DFT results

Calculations on the solute W on the (111) surface of cubic copper (Cu) (Fm-3m, no. 225) (unreconstructed, with the A step (close-packed, with a square microfacet), on the vicinal (557) surface with terraces 12.4 Å wide, one W per 7.6 Å of step, with W attached to the step as an adatom) with r2SCAN+rVV10 on rescaled PBEsol geometries yield a magnetic moment of W of 2.2 μB.